Relaxed structures from a DFT study of As on P's site at the P core of the 90° Shockley partial in InP (F-43m)

They can include metastable forms and reference structures, such as a clean host or a free molecule. Learned potentials proposed many of the starting structures, and made any amorphous part.

The defect in the dipole's cell (AsIn288P287), relaxed in r2SCAN:
576
Lattice="20.4103 -20.5032 0.021 22.9027 20.5032 -0.0398 0 0 16.707" pbc="T T T"
P 11.417 -10.665 0.023
P 21.137 -7.263 0.002
P 28.294 -7.274 0.001
In 8.951 -6.364 0.016
In 23.546 -6.4 0
In 30.693 -6.448 0.023
P 30.762 -3.883 0.01
P 37.693 -3.933 -0.004
P 8.852 -3.81 0.014
P 23.695 -3.838 -0.005
In 3.964 -2.977 0.006
In 18.93 -2.986 -0.004
P 19.365 -0.452 -0.009
In 1.109 0.427 0.002
In 8.184 0.406 0.034
P 36.874 2.938 -0.007
P 22.073 2.99 -0.011
In 17.377 3.899 -0.006
In 24.489 3.866 -0.013
P 17.442 6.442 0.004
P 24.6 6.421 -0.006
P 31.883 6.365 0.038
In 19.832 7.281 -0.005
In 27.02 7.268 0
In 34.308 7.256 -0.006
P 12.647 9.788 -0.015
P 19.842 9.832 0.003
P 27.054 9.829 -0.006
In 15.041 10.621 0.031
In 22.237 10.694 -0.01
In 29.472 10.689 0.007
P 22.183 13.251 -0.015
P 29.44 13.251 -0.015
In 17.39 14.022 -0.006
In 24.587 14.106 -0.021
In 19.638 17.494 -0.034
P 3.532 -0.44 0.066
In 31.865 3.785 0.112
P 15.005 13.17 0.086
In 14.545 0.593 0.195
In 33.171 -3.15 0.273
As 33.887 -0.607 0.895
In 12.055 0.595 1.462
P 36.075 -0.629 1.773
P 12.754 -3.717 1.927
In 12.673 -6.294 2.029
P 30.035 -0.494 2.018
In 25.386 0.446 1.989
In 40.849 0.448 2.039
P 11.425 3.038 2.012
In 6.754 3.895 2.031
In 13.787 3.94 2.046
In 9.064 7.278 2.029
In 23.224 17.511 2.049
P 22.842 20.057 2.046
P 17.621 -17.507 2.089
In 20.033 -16.648 2.094
P 19.911 -14.094 2.092
P 27.081 -14.061 2.066
In 15.03 -13.264 2.098
In 22.319 -13.242 2.091
P 15.036 -10.685 2.093
P 22.284 -10.685 2.088
P 29.447 -10.683 2.076
In 31.858 -9.904 2.088
In 10.216 -9.758 2.116
In 17.464 -9.823 2.094
In 24.684 -9.823 2.088
P 31.845 -7.365 2.093
P 17.517 -7.257 2.099
P 24.719 -7.267 2.086
P 10.232 -7.173 2.102
In 19.944 -6.404 2.092
In 27.118 -6.424 2.085
P 27.224 -3.864 2.077
P 5.222 -3.814 2.106
P 20.099 -3.844 2.096
In 36.526 -3.147 2.106
In 22.522 -2.968 2.079
In 29.619 -3.038 2.097
In 7.646 -2.913 2.14
In 15.281 -2.927 2.058
P 15.907 -0.441 2.116
P 22.947 -0.427 2.057
In 4.783 0.431 2.131
In 18.279 0.425 2.106
P 4.39 2.977 2.07
P 18.508 2.982 2.082
P 25.711 2.993 2.062
In 35.546 3.721 2.085
In 28.164 3.826 2.074
In 20.9 3.854 2.082
P 35.507 6.319 2.07
P 21.006 6.411 2.085
P 28.244 6.393 2.082
P 13.84 6.474 2.081
In 30.676 7.246 2.13
In 16.245 7.26 2.092
In 23.405 7.281 2.084
P 16.246 9.805 2.115
P 23.437 9.84 2.082
P 30.706 9.826 2.095
In 18.635 10.66 2.093
In 25.847 10.7 2.081
P 18.585 13.213 2.093
P 25.812 13.261 2.071
In 20.97 14.086 2.075
In 28.228 14.13 2.076
P 20.836 16.642 2.057
In 34.229 -6.55 2.226
P 7.237 -0.375 2.252
P 33.025 2.904 2.26
P 34.174 -4.011 2.407
In 32.307 0.457 2.72
P 12.32 -0.418 3.853
In 28.812 0.429 4.049
In 37.105 0.429 4.002
In 11.645 -2.882 4.087
P 26.432 -0.44 4.134
P 39.577 -0.438 4.064
P 14.923 2.972 4.119
P 7.874 3.105 4.141
In 39.29 3.842 4.132
In 10.265 3.937 4.111
P 10.256 6.48 4.119
P 24.437 16.649 4.141
In 19.641 17.524 4.136
P 21.226 -17.519 4.181
In 23.627 -16.661 4.183
P 16.276 -14.102 4.18
P 23.505 -14.106 4.179
In 25.901 -13.252 4.172
In 18.698 -13.246 4.179
P 11.421 -10.675 4.195
P 18.676 -10.686 4.177
P 25.853 -10.7 4.174
In 28.25 -9.874 4.169
In 13.835 -9.764 4.172
In 21.09 -9.831 4.176
P 21.139 -7.273 4.175
P 28.248 -7.332 4.174
P 13.861 -7.18 4.151
In 30.66 -6.596 4.186
In 16.312 -6.363 4.182
In 23.543 -6.404 4.172
In 9.031 -6.233 4.194
P 30.639 -4.07 4.167
P 37.708 -3.911 4.209
P 16.432 -3.801 4.189
P 23.683 -3.848 4.167
P 9.066 -3.628 4.199
In 3.938 -2.988 4.184
In 18.899 -2.965 4.178
In 26.087 -2.988 4.163
P 3.538 -0.446 4.174
P 19.363 -0.434 4.234
In 1.135 0.434 4.151
In 14.716 0.4 4.193
In 21.791 0.437 4.176
P 29.357 2.948 4.187
P 22.088 2.988 4.165
P 36.852 2.972 4.154
In 17.312 3.829 4.162
In 24.505 3.858 4.154
P 17.409 6.388 4.179
P 24.617 6.42 4.164
P 31.877 6.368 4.247
In 19.803 7.248 4.172
In 34.312 7.242 4.164
In 12.653 7.285 4.168
In 27.035 7.284 4.166
P 12.641 9.825 4.174
P 19.828 9.805 4.176
P 27.081 9.852 4.164
In 15.051 10.607 4.212
In 22.223 10.677 4.17
In 29.502 10.738 4.175
P 22.174 13.235 4.163
P 29.509 13.318 4.158
In 17.396 14.037 4.191
In 24.576 14.094 4.157
In 31.846 3.795 4.341
P 15.03 13.146 4.267
In 8.36 0.587 4.381
In 32.926 -3.126 4.48
P 32.237 -0.638 5.154
In 10.845 0.588 5.651
P 30.156 -0.633 5.961
P 36.121 -0.5 6.138
In 29.579 -3.131 6.242
In 40.827 0.434 6.151
P 11.431 3.037 6.175
In 20.89 3.84 6.249
In 13.821 3.855 6.222
In 28.127 3.859 6.247
P 13.835 6.412 6.238
In 9.066 7.274 6.22
P 25.803 13.244 6.243
In 20.973 14.092 6.249
In 28.217 14.108 6.24
P 20.836 16.651 6.227
In 23.224 17.523 6.228
P 22.854 20.073 6.196
P 17.601 -17.517 6.263
In 20.019 -16.66 6.267
P 19.902 -14.103 6.27
P 27.081 -14.066 6.274
In 22.311 -13.251 6.268
In 15.073 -13.219 6.269
P 15.053 -10.654 6.256
P 22.276 -10.693 6.267
P 29.449 -10.681 6.26
In 31.853 -9.88 6.288
In 10.218 -9.762 6.282
In 17.48 -9.813 6.264
In 24.675 -9.831 6.259
P 17.529 -7.254 6.256
P 24.705 -7.277 6.263
P 31.844 -7.339 6.298
P 10.232 -7.176 6.278
In 27.107 -6.453 6.265
In 19.953 -6.404 6.262
In 12.672 -6.297 6.263
P 27.187 -3.899 6.262
P 5.202 -3.843 6.262
P 20.104 -3.849 6.255
P 12.742 -3.714 6.269
In 22.526 -2.977 6.258
In 36.507 -3.048 6.275
In 7.614 -2.919 6.264
In 15.249 -2.911 6.3
P 6.992 -0.432 6.314
P 22.949 -0.438 6.264
In 4.624 0.425 6.297
In 18.121 0.431 6.307
In 25.351 0.463 6.251
P 4.381 2.983 6.257
P 18.485 2.976 6.255
P 25.689 3.006 6.255
In 35.64 3.849 6.28
In 6.755 3.886 6.257
P 21.001 6.4 6.258
P 28.232 6.419 6.263
P 35.557 6.408 6.255
In 16.23 7.241 6.27
In 23.403 7.267 6.251
In 30.66 7.277 6.311
P 16.243 9.79 6.298
P 23.434 9.827 6.255
P 30.7 9.848 6.272
In 18.635 10.644 6.266
In 25.845 10.684 6.252
P 18.596 13.195 6.268
In 34.236 -6.531 6.365
P 15.66 -0.376 6.416
P 33.219 2.946 6.432
P 34.19 -3.985 6.479
In 33.844 0.47 6.829
P 10.574 -0.435 8.028
In 29.117 0.438 8.196
In 37.36 0.403 8.171
In 25.894 -13.203 8.346
P 25.872 -10.653 8.349
In 28.276 -9.822 8.346
P 13.894 -7.228 8.328
In 16.335 -6.394 8.35
P 16.484 -3.841 8.345
P 23.692 -3.838 8.349
In 26.098 -2.961 8.343
In 11.271 -2.902 8.259
P 19.363 -0.452 8.345
P 39.746 -0.454 8.28
P 26.635 -0.432 8.262
In 21.765 0.442 8.331
P 36.877 2.936 8.347
P 7.932 2.982 8.322
P 22.072 2.99 8.343
P 29.389 2.979 8.312
P 15.002 3.105 8.334
In 10.293 3.892 8.274
In 17.378 3.897 8.348
In 24.487 3.867 8.341
In 39.292 3.854 8.325
P 10.254 6.44 8.301
P 24.599 6.422 8.348
In 12.655 7.246 8.325
In 19.833 7.28 8.349
In 34.306 7.256 8.347
P 12.648 9.788 8.338
P 27.053 9.83 8.348
In 22.238 10.693 8.344
P 22.185 13.25 8.339
P 29.44 13.253 8.339
In 17.392 14.024 8.349
In 24.589 14.106 8.332
P 24.456 16.661 8.315
In 19.639 17.493 8.322
P 21.218 -17.521 8.357
In 23.615 -16.658 8.361
P 16.279 -14.09 8.361
P 23.51 -14.099 8.357
In 18.701 -13.237 8.36
P 11.417 -10.664 8.376
P 18.674 -10.676 8.358
In 13.843 -9.797 8.352
In 21.09 -9.823 8.356
P 21.136 -7.263 8.356
P 28.302 -7.267 8.354
In 8.952 -6.363 8.369
In 23.545 -6.4 8.353
In 30.702 -6.435 8.376
P 30.782 -3.868 8.362
P 37.693 -3.931 8.352
P 8.852 -3.809 8.368
In 3.965 -2.977 8.36
In 18.929 -2.986 8.351
P 3.535 -0.44 8.42
In 1.112 0.428 8.357
In 8.185 0.407 8.387
P 17.443 6.441 8.357
P 31.882 6.365 8.392
In 27.018 7.269 8.354
P 19.843 9.831 8.357
In 15.041 10.623 8.383
In 29.471 10.692 8.362
P 15.006 13.173 8.438
In 14.545 0.592 8.549
In 31.865 3.786 8.465
In 33.185 -3.088 8.636
P 33.934 -0.617 9.256
In 12.055 0.595 9.815
P 36.006 -0.629 10.099
P 12.754 -3.717 10.281
In 25.385 0.447 10.347
P 17.624 -17.506 10.442
In 20.036 -16.647 10.447
P 19.912 -14.093 10.446
P 27.081 -14.061 10.419
In 22.319 -13.241 10.444
P 15.036 -10.685 10.446
P 22.285 -10.684 10.441
P 29.447 -10.682 10.43
In 31.858 -9.904 10.441
In 17.464 -9.823 10.448
In 24.684 -9.822 10.441
P 31.844 -7.364 10.446
P 24.72 -7.267 10.439
In 19.943 -6.404 10.446
In 27.119 -6.424 10.438
In 12.673 -6.294 10.383
P 27.225 -3.864 10.429
In 22.522 -2.967 10.433
In 29.621 -3.04 10.445
In 15.28 -2.927 10.412
P 30.045 -0.498 10.357
P 22.946 -0.427 10.412
In 40.851 0.449 10.39
P 4.391 2.977 10.424
P 11.425 3.038 10.365
P 18.508 2.981 10.436
P 25.708 2.994 10.416
In 35.544 3.723 10.433
In 28.161 3.828 10.426
In 6.755 3.895 10.384
In 13.787 3.94 10.399
In 20.899 3.854 10.437
P 35.507 6.32 10.422
P 21.006 6.41 10.439
P 28.243 6.396 10.435
P 13.841 6.474 10.434
In 9.064 7.279 10.382
In 16.246 7.259 10.445
In 23.405 7.281 10.438
P 23.437 9.84 10.436
P 30.705 9.828 10.448
In 18.636 10.66 10.446
In 25.847 10.7 10.435
P 18.586 13.213 10.447
P 25.813 13.261 10.425
In 20.971 14.085 10.429
In 28.228 14.131 10.431
P 20.838 16.641 10.411
In 23.225 17.511 10.402
P 22.842 20.057 10.398
In 15.03 -13.264 10.451
In 10.215 -9.757 10.469
P 17.517 -7.257 10.452
P 10.232 -7.172 10.456
P 5.223 -3.813 10.46
P 20.098 -3.844 10.45
In 36.516 -3.143 10.455
In 7.647 -2.912 10.494
P 15.907 -0.441 10.47
In 4.786 0.432 10.484
In 18.279 0.425 10.461
In 30.674 7.249 10.483
P 16.246 9.804 10.465
In 34.225 -6.545 10.573
P 7.238 -0.375 10.606
P 33.031 2.887 10.6
P 34.167 -4.005 10.756
In 32.346 0.418 10.994
P 12.32 -0.418 12.207
In 37.095 0.427 12.345
In 11.645 -2.882 12.441
P 39.571 -0.438 12.408
In 28.831 0.429 12.394
P 21.227 -17.518 12.534
In 23.628 -16.66 12.536
P 16.276 -14.103 12.533
P 23.505 -14.106 12.532
In 25.901 -13.253 12.525
In 18.697 -13.246 12.532
P 11.421 -10.675 12.548
P 18.677 -10.686 12.531
P 25.852 -10.7 12.527
In 28.249 -9.875 12.522
In 13.835 -9.764 12.525
In 21.09 -9.831 12.529
P 21.14 -7.272 12.528
P 28.247 -7.332 12.527
P 13.861 -7.18 12.504
In 30.659 -6.598 12.54
In 16.312 -6.363 12.536
In 23.544 -6.403 12.525
In 9.031 -6.233 12.547
P 30.639 -4.073 12.517
P 16.432 -3.801 12.543
P 23.686 -3.847 12.52
In 3.939 -2.988 12.537
In 18.899 -2.965 12.532
In 26.09 -2.986 12.515
P 3.539 -0.446 12.527
P 26.446 -0.439 12.484
In 1.137 0.434 12.502
In 14.716 0.4 12.547
In 21.792 0.437 12.531
P 29.357 2.95 12.536
P 14.923 2.972 12.473
P 22.088 2.988 12.519
P 36.85 2.971 12.501
P 7.874 3.105 12.495
In 17.311 3.829 12.516
In 39.29 3.841 12.483
In 10.266 3.937 12.464
In 24.504 3.858 12.509
P 17.409 6.388 12.533
P 24.617 6.421 12.519
P 10.256 6.479 12.472
In 19.803 7.248 12.526
In 34.311 7.243 12.516
In 12.653 7.285 12.521
In 27.035 7.284 12.52
P 12.641 9.824 12.527
P 19.828 9.805 12.53
P 27.081 9.852 12.519
In 22.223 10.677 12.524
In 29.502 10.737 12.529
P 22.175 13.235 12.517
P 29.51 13.318 12.512
In 17.394 14.042 12.541
In 24.576 14.094 12.511
P 24.438 16.649 12.495
In 19.638 17.525 12.487
P 37.703 -3.904 12.558
P 9.066 -3.628 12.553
P 19.363 -0.434 12.589
P 31.878 6.363 12.593
In 15.051 10.606 12.562
P 15.029 13.145 12.611
In 8.36 0.587 12.735
In 31.846 3.787 12.676
In 32.927 -3.132 12.833
P 32.251 -0.639 13.461
In 10.845 0.588 14.005
P 30.179 -0.632 14.303
P 36.128 -0.498 14.488
In 40.826 0.435 14.497
P 11.431 3.037 14.528
P 22.854 20.073 14.545
P 17.599 -17.517 14.615
In 20.018 -16.66 14.62
P 19.901 -14.103 14.623
P 27.08 -14.068 14.627
In 22.31 -13.251 14.621
In 15.075 -13.217 14.622
P 15.054 -10.652 14.61
P 22.276 -10.693 14.621
P 29.447 -10.684 14.613
In 31.852 -9.884 14.641
In 10.218 -9.763 14.635
In 17.481 -9.812 14.617
In 24.675 -9.831 14.612
P 17.531 -7.253 14.61
P 24.705 -7.277 14.616
P 10.232 -7.177 14.632
In 27.107 -6.452 14.617
In 19.954 -6.403 14.615
In 12.672 -6.297 14.617
P 27.189 -3.897 14.614
P 5.201 -3.843 14.616
P 20.106 -3.848 14.608
P 12.742 -3.714 14.623
In 29.582 -3.127 14.589
In 22.529 -2.976 14.611
In 36.503 -3.049 14.629
In 7.613 -2.92 14.618
P 22.955 -0.438 14.616
In 25.36 0.461 14.6
P 4.38 2.982 14.611
P 18.485 2.976 14.609
P 25.691 3.005 14.608
In 20.89 3.84 14.603
In 6.755 3.885 14.61
In 13.821 3.855 14.576
In 28.129 3.858 14.597
In 35.643 3.855 14.63
P 13.835 6.412 14.592
P 21.001 6.401 14.612
P 28.234 6.417 14.616
P 35.559 6.413 14.607
In 16.229 7.242 14.623
In 9.065 7.272 14.573
In 23.403 7.268 14.605
P 16.241 9.791 14.65
P 23.434 9.828 14.609
P 30.702 9.844 14.624
In 18.634 10.645 14.618
In 25.845 10.684 14.606
P 18.593 13.197 14.618
P 25.803 13.243 14.597
In 20.972 14.093 14.602
In 28.217 14.108 14.594
P 20.834 16.652 14.578
In 23.223 17.523 14.58
P 31.842 -7.343 14.652
In 34.237 -6.546 14.714
In 15.249 -2.911 14.654
P 6.991 -0.433 14.668
In 4.623 0.425 14.651
In 18.12 0.431 14.661
In 30.664 7.272 14.66
P 34.192 -4.004 14.822
P 15.66 -0.375 14.77
P 33.216 2.968 14.77
In 33.846 0.498 15.113
P 10.574 -0.435 16.382
In 29.13 0.437 16.549
In 37.37 0.407 16.524
In 11.271 -2.902 16.613
P 39.755 -0.453 16.628
P 26.644 -0.433 16.614
In 10.292 3.892 16.628
P 21.215 -17.522 16.71
In 23.613 -16.659 16.715
P 16.279 -14.09 16.715
P 23.508 -14.1 16.71
In 18.701 -13.237 16.714
In 25.892 -13.205 16.7
P 18.675 -10.676 16.711
P 25.868 -10.656 16.703
In 13.844 -9.797 16.706
In 21.09 -9.823 16.709
In 28.273 -9.828 16.699
P 13.895 -7.228 16.681
In 16.335 -6.394 16.703
P 16.485 -3.841 16.699
In 26.101 -2.961 16.696
In 21.767 0.441 16.682
P 7.932 2.981 16.676
P 29.392 2.978 16.665
P 15.002 3.105 16.688
In 39.29 3.854 16.678
P 10.253 6.439 16.654
In 12.655 7.245 16.679
P 24.454 16.662 16.668
